Simulation summary

Q: What does AK13 give for a Sn substitutional on Ir in Ca4IrO6 (R-3c) (1/4 substitution)?
A: The net μ_spin per cell is 3 Bohr magnetons and the highest spin moment of any atom is 0.718 Bohr magnetons.